Within HSE06 on r2SCAN geometries, an O atom (bonded to 3 Ga; 3.23 Å from the defect) (the lower in coupling of 2 such) at interstitial H (charge -1; as a hydroxyl; nearest metals Ga at 2.4 Å, Ga at 2.6 Å, Ga at 2.6 Å, Ga at 2.7 Å and Ga at 2.8 Å) in amorphous Ga<sub>2</sub>O<sub>3</sub> (remark: such values missed their lab check; a learned potential made the glass; metals trap two of the electrons; includes a lasting rearrangement of the glass) is found to have a ¹⁷O quadrupolar coupling constant C_Q of 6.17 MHz. Migration of the Cr interstitial in rhombohedral LAO [#167] (path: the lowest for long-range travel, charge +2) was studied in PBEsol (remark: not checked against measurements), where its migration barrier equals 1.79 eV. titanium aluminide [#123] (L10 structure, in shear on (001) along [110], other stresses relaxed) was studied in r2SCAN (remark: run without spin, though a magnetic state lies lower at the highest stress), where its deformation energy (1.4% strain in shear) equals 1.2 meV per atom, its deformation energy (3.5% strain in shear) equals 7.6 meV per atom, its deformation energy (7% strain in shear) equals 30.0 meV per atom, its deformation energy (10.5% strain in shear) equals 65.8 meV per atom, its deformation energy (14% strain in shear) equals 113.0 meV per atom and its deformation energy (17.5% strain in shear) equals 169.1 meV per atom. Within rev-vdW-DF2, the band of the symmetric C-H stretch of CH3 bonded to C (3 modes per cell) at the reacting site before the step O-SiH2(NHtBu)* + H2O → O-SiH2(OH)* + tBuNH2 (earlier: SiH2(NHtBu)2 binds at O-H and loses NHtBu as tBuNH2) on amorphous InGaZnO<sub>4</sub> surface carrying 6.9 × 10¹⁴ OH/cm² (1.2 nm² cell) (remark: such values missed their lab check in r2SCAN+rVV10; one small patch, and a learned potential made the glass) is found to have an intensity-weighted average harmonic wavenumber of 2917 cm⁻¹.